{"formula": "Si4O5N2-covered Si(001)", "case": "Si atom (bonded to 3 O at 1.64 to 1.66 Å and 1 Si at 2.48 Å; 1.3 Å from the defect's centre; 4.2 Å into the amorphous Si4O5N2 from the interface) at an O vacancy (charge 0; 4.2 Å into the amorphous Si4O5N2 from the interface) in a stack", "xc": "r²SCAN ΔSCF on HSE06 geometries", "remark": "atoms' shifts narrowly missed their lab check; one small model of the interface; the frozen core made Si's shifts 12% too large in test molecules", "core-level Si 2p binding-energy shift (relative to the same atom without the defect) [eV]": -0.64}
{"formula": "gaseous SiH2(nBu)", "case": "name: butyldihydridosilicon", "xc": "binary-encounter-Bethe (BEB) theory on G0W0 levels//ωB97X-D3(BJ)", "remark": "not checked against measurements", "total electron-impact ionization cross section at 10 eV [Å²]": 0.308, "total electron-impact ionization cross section at 12 eV [Å²]": 0.729, "total electron-impact ionization cross section at 15 eV [Å²]": 2.58, "total electron-impact ionization cross section at 20 eV [Å²]": 6.45, "total electron-impact ionization cross section at 30 eV [Å²]": 11.8, "total electron-impact ionization cross section at 50 eV [Å²]": 15.8}
{"formula": "C (carbon)", "sg": "Fd-3m, #227", "case": "interstitial C, total spin moment of 1 μB in the -1 charge state and 0 μB in the -2 charge state, with a metastable structure in the -2 charge state", "xc": "r2SCAN", "remark": "one charge would lose its carrier to a band; such barriers missed their lab check, and real ones can be far lower", "classical capture barrier from the configuration-coordinate curves (electron capture at charge -1) [eV]": 0.84, "Marcus capture barrier (electron capture at charge -1) [eV]": 0.92}
{"formula": "reaction MoBr4* + Si* → MoBr3* + SiBr* on Si-terminated hexagonal MoSi2(10-11)", "xc": "optB88-vdW//rev-vdW-DF2", "remark": "the same calculation in rev-vdW-DF2 missed its lab check; the surface itself rearranges; a much lower path may exist; further bonds break past the saddle", "activation barrier from the separately adsorbed reactants [eV]": 1.47}
{"formula": "hydroxylated α-Al2O3(0001) termination with 15.3 μ-OH/nm²", "case": "N atom (bonded to C and Ta; accepting an H bond from O) of intact adsorbed Ta(NtBu)(NMe2)3, adsorbate coverage of 0.73 per nm²", "xc": "r²SCAN+rVV10", "bond length N-C [Å]": 1.45, "bond length N-Ta [Å]": 1.80, "hydrogen-bond length from H to its acceptor (accepted from O) [Å]": 2.22, "height above the adsorbate-free surface's top heavy atom [Å]": 2.8}
{"formula": "self-supporting (100)-cut sheet of orthorhombic HfO2 (polar space group Pmn2_1, No. 31) made up of 8 layers of cations", "case": "reference cell for hkl: 3.4 × 5.1 × 3.8 Å, adsorbate loading per face: 3 H2O per 39 Å²", "xc": "r²SCAN+rVV10", "remark": "not checked against measurements", "surface stress along the cell's 5.13 Å edge (positive if tensile) [N/m]": -0.22, "surface stress perpendicular to the cell's 5.13 Å edge (positive if tensile) [N/m]": 2.27, "magnitude of the shear surface stress along the cell's 5.13 Å edge [N/m]": 0.02}
{"formula": "bare W(100)", "case": "removal of one surface atom as W(g), 0.80 nm² cell", "xc": "rev-vdW-DF2//r²SCAN+rVV10", "remark": "not checked against measurements; an upper bound; r2SCAN+rVV10's magnetism here may be an artefact", "removal energy (at the easiest site found, with any ligands taken from the surface) [eV]": 9.04}
{"formula": "Co at the coincidence interface of Ir(111) with bcc Ta(110)", "case": "most stable site, one solute atom per 0.77 nm², matched at 6:5 surface cells, rotated by 19.5°, Ta strained by 0.8% and -1.3%", "xc": "r2SCAN", "remark": "an idealized interface, with no sites tried inside the Ta", "shortest Co-Ir distance from the solute [Å]": 2.64, "Bader charge of the Co solute [e]": 0.60, "Hirshfeld magnetic moment of the Co solute [μB]": 1.94, "Voronoi volume of the Co solute [Å³]": 14.0}
{"formula": "bare wurtzite ZnO(10-10)", "case": "surface Zn atom (bonded to 3 O, and to 2 O of the adsorbate; level with the adsorbate-free surface's top heavy atom) beside reacted acetylacetone (enol) (split into C5H7O2 (on Zn) and H (on O)), coverage 0.75 per nm²", "xc": "r²SCAN ΔSCF on r²SCAN+rVV10 geometries", "remark": "its calibration, in a metal, may not carry over; other products may be lower", "core-level Zn 2p3/2 binding energy (from the vacuum level of the adsorbate-free surface, calibrated to one measured line) [eV]": 1026.47}
{"formula": "SiO2(101) (α-cristobalite, 4.9 single silanols/nm²)", "case": "band of the twist of SiH2 bonded to two O (one mode per cell) at the reacting site after the step O-SiH2I* + H2O → O-SiH2(OH)* + HI (earlier: SiH2I2 binds at O-H and loses I as HI), A_cell = 1.6 nm²", "xc": "r²SCAN+rVV10", "remark": "not checked against measurements; the product may have lower forms", "infrared intensity (per cell, field normal to the surface) [km/mol]": 2.1}
{"formula": "ordered Mg0.125Zn0.875Se", "sg": "F-43m, #216", "case": "Au atom occupying a Mg lattice site, alloy with ordered site occupancies", "xc": "DD-RSH-CAM", "remark": "this method missed its lab check on levels", "zero phonon line (electron capture at charge 0) [eV]": 2.02, "relaxation energy (electron capture at charge 0) [eV]": 0.24, "mean phonon energy (electron capture at charge 0) [meV]": 24, "lower bound on the Huang Rhys factor (electron capture at charge 0)": 9.9, "classical barrier to nonradiative capture (electron capture at charge 0) [eV]": 3.31, "emission peak if radiative (electron capture at charge 0) [eV]": 1.78}
{"formula": "AlN (aluminum nitride)", "case": "Hf atom occupying an Al lattice site paired with a Hf atom occupying an Al lattice site, charge -2, atom: Hf with 5 N at 2.04 to 2.86 Å, part of the defect", "xc": "r2SCAN", "Bader charge of Hf (ground state) [e]": 1.38}
{"formula": "hydrogenated amorphous silicon (a-Si:H) containing 10% hydrogen (H12Si108 supercell)", "case": "reaction Si-H + NH3 → Si-NH2 + H2 of one molecule with one Si-H bond, single Si–H bond (1.5 Å) chosen for a low TS energy, attacked Si with neighbours H at 1.50, Si at 2.35, Si at 2.36, Si at 2.38 Å, leaving H with 1 Si neighbours", "xc": "PBE0-D3(BJ) on r²SCAN+rVV10 geometries", "remark": "a learned potential made the glass; the highest of 2 saddles", "calculated gap of the cell at Γ (at the transition state) [eV]": 1.65}
{"formula": "thermal ALD of Co on Co(0001) from CoH(PF3)4, then H2O2", "case": "doses: 10 Pa for 2 s then 100 Pa for 10 s, with 5 s purges", "xc": "a mean-field microkinetic model on r²SCAN+rVV10//rev-vdW-DF2 (worse than guessing on published processes)", "remark": "this model missed its lab check; no growth of Co, with solid Co3O4 favoured; that may be false, as this functional puts deposition too far uphill; not yet steady", "net Co growth per cycle (300 °C) [atoms/nm²]": 0.053}
{"formula": "bare (0001) face of Ru", "case": "one impact of a neutral 35 eV Ar atom, θi = 0° from the normal, aim point 0.1 Å off the topmost Ru, impact parameter b = 0.10 Å (top Ru) and 1.48 Å (Ru, 2.0 Å deep), T_slab = 0 K, at peak projectile force F_max", "xc": "r2SCAN", "remark": "not checked against measurements; one trajectory, not a mean", "potential energy (relative to the slab at rest and the projectile far away) [eV]": 25.88}
{"formula": "OH- and H-passivated Si(100)-2×1 (one of each per dimer, OH lining one side of the row and H the other)", "case": "C atom (bonded to 3 H and O; one of 4 alike) of intact adsorbed Ti(OMe)4, adsorbate coverage of 0.85 per nm²", "xc": "r²SCAN ΔSCF on r²SCAN+rVV10 geometries", "remark": "not checked against measurements; the surface is metastable, as it has a lower form; at best metastable, as a reacted form is lower", "core-level C 1s binding-energy shift (relative to C bonded to 3 H and O in gaseous Ti(OMe)4) [eV]": -0.87, "initial-state part of the C 1s shift (relative to C bonded to 3 H and O in gaseous Ti(OMe)4) [eV]": 0.08, "final-state (screening) part of the C 1s shift (relative to C bonded to 3 H and O in gaseous Ti(OMe)4) [eV]": -0.95}
{"formula": "CuAl2 (copper dialuminide)", "sg": "I4/mcm, #140", "case": "mode I cleavage on (101), C16-type, Al/Al cleavage, interplanar distance 1.20 Å at the cut", "xc": "r2SCAN", "traction (at a rigid opening of 0.15 Å) [GPa]": 9.33, "traction (at a rigid opening of 0.3 Å) [GPa]": 14.3, "traction (at a rigid opening of 0.45 Å) [GPa]": 16.6, "traction (at a rigid opening of 0.55 Å) [GPa]": 17.0, "traction (at a rigid opening of 0.6 Å) [GPa]": 16.9, "traction (at a rigid opening of 0.8 Å) [GPa]": 15.5}
{"formula": "HCHO on N-terminated ε-TaN(10-11)", "xc": "detailed balance with unit sticking on r²SCAN+rVV10//rev-vdW-DF2", "remark": "the same calculation in rev-vdW-DF2 missed its lab check on binding energies", "log10 of the desorption rate constant in s⁻¹ (200 °C)": -19.5, "log10 of the desorption rate constant in s⁻¹ (300 °C)": -13.1, "log10 of the desorption rate constant in s⁻¹ (400 °C)": -8.6}
{"formula": "non-crystalline Ga-Zn oxide of metal composition Ga:Zn = 5:1", "case": "O atom (bonded to 3 Ga at 1.82 to 1.98 Å) (the lower in coupling of 2 such), quenched sample no. 6, free of defects", "xc": "HSE06 on r²SCAN geometries", "remark": "such values missed their lab check; a learned potential made the glass", "quadrupole coupling C_Q of ¹⁷O [MHz]": 5.39}
{"formula": "orthorhombic Pmc2₁ MgZnO2 with Sb at 1.3×10²¹ cm⁻³ on 6.25% of Zn sites", "case": "ordered alloy host, neutral dopants in a periodic supercell, lattice fixed at undoped r2SCAN values, Cs site, without spin-orbit coupling", "xc": "r2SCAN", "remark": "not checked against measurements; another form is close in energy, and other methods may prefer it; the mass is rough, as the band is strongly mixed", "band velocity relative to the undoped band's (corrected for the array's band folding, at the Fermi surface)": 0.77}
{"formula": "Rh(111) (clean surface)", "case": "Cl atom (bonded to 3 Rh of the surface; one of 2 alike) of the adsorbed product of the step TiCl3* → TiCl2* + Cl* (earlier: TiCl4 dissociates at its bond to Cl), adsorbate coverage of 1.01 per nm²", "xc": "r²SCAN+rVV10", "remark": "the product may have lower forms", "shortest bond length Cl-Rh (to the surface) [Å]": 2.42, "longest bond length Cl-Rh (to the surface) [Å]": 2.45, "height above the adsorbate-free surface's top heavy atom [Å]": 1.9}
{"formula": "amorphous form of Ga2O3", "case": "Ga atom (with a share of the trapped electrons; neighbours O at 1.85, 1.88 and 1.92 Å; nearest metal Ga at 2.42 Å; 2.95 Å from the defect) at interstitial H (charge -1; as a hydroxyl; nearest metals Ga at 2.4 Å, Ga at 2.5 Å, Ga at 2.8 Å, Ga at 3.0 Å and Ga at 3.0 Å)", "xc": "r2SCAN", "remark": "not checked against measurements; a learned potential made the glass; metals trap two of the electrons; includes a lasting rearrangement of the glass; without the cell's charged background, about 0.2 eV higher per unit of positive charge; with the core hole its sign may differ", "initial-state Ga 1s binding-energy shift (relative to its element's mean in the defect-free film) [eV]": 0.35, "initial-state Ga 1s binding-energy shift (relative to the same atom without the defect) [eV]": 0.20}
{"formula": "vacuum-separated ZrO2 (011) slab containing 12 cation planes and constructed from the non-centrosymmetric orthorhombic structure (space group Pca2_1)", "case": "P along [001], double-sided H2O adsorption (3 per face) with 1 H⁺ removed at P+ and re-adsorbed at P−, all per 38 Å² cell", "xc": "r²SCAN+rVV10", "remark": "not checked against measurements", "mean Bader charge of H2O bound to no cations (at the polarization's negative face) [e]": 0.00}
{"formula": "substitutional zinc (Zn_Si) near the interface in an amorphous SiO2-on-InGaZnO4 stack, both layers amorphous", "case": "4-coordinated site (all O) in amorphous SiO2, 1.0 Å away from interface 1", "xc": "TASK", "remark": "one site in one model; a metastable level in HSE06; not converged with the cell's size; the same calculation in HSE06 missed its lab check", "transition level above valence band of amorphous InGaZnO4 (-1/-2) [eV]": 0.30}
{"formula": "gas-phase reaction of Nb(N(CH3)2)5 with CH3 to form Nb(CH3NCH2)(N(CH3)2)4 and CH4", "xc": "transition-state theory with Eckart tunneling on PW6B95-D3(BJ)//ωB97X-D3(BJ)", "remark": "not checked against measurements", "log10 of the rate constant in cm³ molecule⁻¹ s⁻¹ (100 °C, high-pressure limit)": -15.3, "log10 of the rate constant in cm³ molecule⁻¹ s⁻¹ (200 °C, high-pressure limit)": -14.9, "log10 of the rate constant in cm³ molecule⁻¹ s⁻¹ (300 °C, high-pressure limit)": -14.5, "log10 of the rate constant in cm³ molecule⁻¹ s⁻¹ (400 °C, high-pressure limit)": -14.3}
{"formula": "a-In–Ga–Zn–O with cation ratio In:Ga:Zn = 1:4:1", "case": "Ga atom (with a share of the trapped electrons; neighbours O at 1.79, 1.99 and 2.15 Å; nearest metal In at 2.63 Å; 1.9 Å from the defect) at an O vacancy holding one H (charge -1; as H on metal; the missing O was bonded to 1 In and 2 Ga; nearest metals In at 1.7 Å, Ga at 1.9 Å, Ga at 1.9 Å, Ga at 3.2 Å and Ga at 3.6 Å)", "xc": "r²SCAN ΔSCF", "remark": "not checked against measurements; a learned potential made the glass; metals trap two of the electrons, and in HSE06 such forms are almost never as stable as charge +1; without the cell's charged background, about 0.2 eV higher per unit of positive charge", "core-level Ga 2p binding-energy shift (relative to its element's mean in the defect-free film) [eV]": -0.56}
{"formula": "aqueous H2O2 with NH3 oxidizing the Ge-Ge bond of the germanium model cluster GeH(OH)2-GeH3", "case": "3 additional explicit water molecules, 1 M preassociated etchant, stepwise oxidation", "xc": "PBE0-D3(BJ)/SMD//B3LYP-D4", "remark": "this method missed its lab check; the change with temperature is unreliable; ωB97M-V's barriers for Ge and SiGe are far above those from measured etch rates", "log10 of the Eyring rate per bond in s⁻¹ (80 °C, 1 mol/L of preassociated etchant)": -2.5}
{"formula": "bond cleavage in CH3CH2OH* yielding CH3CHOH* and H* on the (111) facet of Ir after preadsorption of 1.9 C5H4Et per nm²", "case": "lateral cell area: 1.61 nm²", "xc": "rev-vdW-DF2", "remark": "this method missed its lab check on clean surfaces' barriers; it binds differently on the clean surface; the clean surface's cell may differ in width", "energy of the transition state less that on the clean surface, both relative to the gas [eV]": 0.12}
{"formula": "adsorbed AlHCl2 on Al-terminated NiAl(100)", "xc": "optB88-vdW//rev-vdW-DF2", "remark": "the same calculation in rev-vdW-DF2 missed its lab check", "adsorption energy (negative if bound) [eV]": -2.64, "formation energy (against Al(s), HCl(g) and H2(g)) [eV]": -4.55}
{"formula": "near-interface O_i at the GaN(0001)/Al2O3 interface", "case": "3.8 Å into the amorphous Al2O3 from interface 1, the Ga face, (0001), of GaN against Al2O3, bonded to 2 Al + 1 Ga at charge 0, bonded to 2 Al + 1 Ga at charge -2", "xc": "TASK", "remark": "one site in one model; a metastable level in HSE06; the defect moves or rebonds away from this site; the same calculation in HSE06 missed its lab check", "transition level above valence band of GaN (0/-1) [eV]": 0.54}
{"formula": "a-In–Ga–Zn–O with cation ratio In:Ga:Zn = 2:1:1", "case": "Zn atom (neighbours O at 1.87, 1.87 and 1.99 Å; nearest metal Zn at 2.86 Å; 2.24 Å from the defect) at an O vacancy (charge +2; the missing O was bonded to 1 In, 2 Ga and 1 Zn; nearest metals In at 1.9 Å, Ga at 2.2 Å, Zn at 2.2 Å, Ga at 2.3 Å and Zn at 2.9 Å)", "xc": "r2SCAN", "remark": "not checked against measurements; a learned potential made the glass; without the cell's charged background, about 0.2 eV higher per unit of positive charge; with the core hole its sign may differ", "initial-state Zn 1s binding-energy shift (relative to its element's mean in the defect-free film) [eV]": 1.33, "initial-state Zn 1s binding-energy shift (relative to the same atom without the defect) [eV]": 1.01}
{"formula": "amorphous LaAlO3 network", "case": "reaction La-O + H2 → La-H + H-O of one molecule with one La-O bond, at one La–O bond of 2.4 Å, chosen for a low-energy transition state, attacked La 7-coordinate in O, leaving O bonded to 1 Al and 2 La at 102° and 125° to the bond, post-reaction structure", "xc": "r²SCAN+rVV10", "remark": "a learned potential made the glass; other bonds change too", "distance from the attacked La to the leaving O [Å]": 3.78, "distance from the attacked La to the molecule's attacking H [Å]": 2.35, "distance from the molecule's attacking H to the transferred H [Å]": 1.35, "distance from the leaving O to the transferred H [Å]": 1.02}